Computed values

Formula; Case; Functional; Remark; C_Q (e²qQ/h) of ¹⁷O [MHz]
amorphous InGaZnO4 of low density (5.24 g/cm³); "O atom (bonded to 2 In and 1 Ga; 3.53 Å from the defect) at interstitial H (charge +1; as a hydroxyl; nearest metals Ga at 2.4 Å, In at 2.6 Å, Zn at 3.2 Å, Zn at 3.4 Å and Ga at 3.8 Å)"; HSE06 on r²SCAN geometries; "such values missed their lab check; a learned potential made the glass; the structure isn't a minimum in HSE06"; 4.87